Computed values

We ran DFT-r2SCAN on InLaPt4 [#65] and found that its In 5s orbital occupancy per atom is 1.1, its occupied In 5s band center relative to the Fermi level is -6.88 eV, its In 5p orbital occupancy per atom is 2.2 and its occupied In 5p band center relative to the Fermi level is -3.90 eV. We ran DFT-r2SCAN on GeNiPd [#189] and found that its Ge 4p orbital occupancy per atom is 3.0 and its occupied Ge 4p band center relative to the Fermi level is -4.29 eV. When O7Y2Zr2 [#12] is calculated with DFT-r2SCAN, the Y 4d orbital occupancy per atom is 1.1, the centre of gravity of the occupied Y 4d states with respect to the top of the valence band is -1.97 eV, the Zr 4d orbital occupancy per atom is 1.8, the centre of gravity of the occupied Zr 4d states with respect to the top of the valence band is -2.22 eV, the O 2p orbital occupancy per atom is 4.9 and the centre of gravity of the occupied O 2p states with respect to the top of the valence band is -1.41 eV. When Co3Cu2Y [#191] is calculated with DFT-r2SCAN, the Y 4d orbital occupancy per atom is 2.4, the occupied Y 4d band center relative to the Fermi level is -2.77 eV, the Co 3d orbital occupancy per atom is 7.8, the occupied Co 3d band center relative to the Fermi level is -2.40 eV, the Cu 3d orbital occupancy per atom is 9.7 and the occupied Cu 3d band center relative to the Fermi level is -3.44 eV. We ran DFT-r2SCAN on Au3GeSr [#129] and found that its Au 5d orbital occupancy per atom is 9.7, its occupied Au 5d band center relative to the Fermi level is -4.77 eV, its Ge 4s orbital occupancy per atom is 1.6, its occupied Ge 4s band center relative to the Fermi level is -9.20 eV, its Ge 4p orbital occupancy per atom is 3.4 and its occupied Ge 4p band center relative to the Fermi level is -3.66 eV. We ran DFT-r2SCAN on CaCuSb [#194] and found that its Cu 3d orbital occupancy per atom is 9.8, its occupied Cu 3d band center relative to the Fermi level is -3.60 eV, its Sb 5s orbital occupancy per atom is 1.7, its occupied Sb 5s band center relative to the Fermi level is -10.35 eV, its Sb 5p orbital occupancy per atom is 4.7 and its occupied Sb 5p band center relative to the Fermi level is -3.33 eV. We ran DFT-r2SCAN on Mo4SnGeC2 [P-6m2] and found that its Ge 4s orbital occupancy per atom is 1.4, its occupied Ge 4s band center relative to the Fermi level is -9.44 eV, its Ge 4p orbital occupancy per atom is 2.7, its occupied Ge 4p band center relative to the Fermi level is -3.87 eV, its C 2p orbital occupancy per atom is 3.1 and its occupied C 2p band center relative to the Fermi level is -5.59 eV. When AlCa10O50Si10TaTi8 [#2] is calculated with DFT-r2SCAN, the Al 3p orbital occupancy per atom is 0.7, the centre of gravity of the occupied Al 3p states with respect to the top of the valence band is -3.96 eV, the Ti 3d orbital occupancy per atom is 1.9, the centre of gravity of the occupied Ti 3d states with respect to the top of the valence band is -3.20 eV, the Ta 5d orbital occupancy per atom is 2.3 and the centre of gravity of the occupied Ta 5d states with respect to the top of the valence band is -3.87 eV. When Ta12WO33 [C2] is calculated with DFT-r2SCAN, the Ta 5d orbital occupancy per atom is 2.3, the centre of gravity of the occupied Ta 5d states with respect to the top of the valence band is -4.02 eV, the W 5d orbital occupancy per atom is 3.1, the centre of gravity of the occupied W 5d states with respect to the top of the valence band is -4.70 eV, the O 2p orbital occupancy per atom is 4.9 and the centre of gravity of the occupied O 2p states with respect to the top of the valence band is -2.80 eV. When GaHfZn [#12] is calculated with DFT-r2SCAN, the Hf 5d orbital occupancy per atom is 3.3, the occupied Hf 5d band center relative to the Fermi level is -2.21 eV, the Zn 3d orbital occupancy per atom is 9.9, the occupied Zn 3d band center relative to the Fermi level is -7.74 eV, the Ga 4s orbital occupancy per atom is 1.1 and the occupied Ga 4s band center relative to the Fermi level is -7.36 eV. We ran r2SCAN+rVV10 on C8H12N6O6 [#14] and found that its N 2p orbital occupancy per atom is 4.2 and its centre of gravity of the occupied N 2p states with respect to the top of the valence band is -5.73 eV. We ran DFT-r2SCAN on CrIr6Rh [#123] and found that its Cr 3d orbital occupancy per atom is 5.0, its occupied Cr 3d band center relative to the Fermi level is -2.49 eV, its Rh 4d orbital occupancy per atom is 8.1, its occupied Rh 4d band center relative to the Fermi level is -3.46 eV, its Ir 5d orbital occupancy per atom is 7.8 and its occupied Ir 5d band center relative to the Fermi level is -3.79 eV. When AuCa2Ge4Pt3 [#115] is calculated with DFT-r2SCAN, the Pt 5d orbital occupancy per atom is 9.0, the occupied Pt 5d band center relative to the Fermi level is -3.92 eV, the Au 5d orbital occupancy per atom is 9.6, the occupied Au 5d band center relative to the Fermi level is -5.39 eV, the Ge 4s orbital occupancy per atom is 1.5 and the occupied Ge 4s band center relative to the Fermi level is -9.14 eV. When GaPt9Sc2 [#123] is calculated with DFT-r2SCAN, the Sc 3d orbital occupancy per atom is 1.8, the occupied Sc 3d band center relative to the Fermi level is -3.12 eV, the Pt 5d orbital occupancy per atom is 8.9, the occupied Pt 5d band center relative to the Fermi level is -3.42 eV, the Ga 4s orbital occupancy per atom is 1.3 and the occupied Ga 4s band center relative to the Fermi level is -6.66 eV. We ran r2SCAN+rVV10 on Rb4PtP2 [R-3m] and found that its Rb 4p orbital occupancy per atom is 6.0, its centre of gravity of the occupied Rb 4p states with respect to the top of the valence band is -12.05 eV, its Pt 5d orbital occupancy per atom is 9.0, its centre of gravity of the occupied Pt 5d states with respect to the top of the valence band is -2.62 eV, its P 3p orbital occupancy per atom is 4.3 and its centre of gravity of the occupied P 3p states with respect to the top of the valence band is -1.52 eV. We ran r2SCAN+rVV10 on C8H13ClN4O3 [C2] and found that its C 2p orbital occupancy per atom is 2.5, its centre of gravity of the occupied C 2p states with respect to the top of the valence band is -5.22 eV, its H 1s orbital occupancy per atom is 0.6, its centre of gravity of the occupied H 1s states with respect to the top of the valence band is -6.29 eV, its O 2p orbital occupancy per atom is 4.7 and its centre of gravity of the occupied O 2p states with respect to the top of the valence band is -2.41 eV.